| Formula | Space group | Method | Calculated band gap [eV] |
|---|---|---|---|
| Bi2Cu2Th | P-3m1, No. 164 | DFT-r2SCAN | 0.00 |
| K2GeCl6 | I4/m, No. 87 | r²SCAN+rVV10 | 2.25 |
| HgAgNO3 | Cm, No. 8 | HSE06+D3 | 1.44 |
| Rh2BaSb2 | I4/mmm, No. 139 | r²SCAN+rVV10 | 0.00 |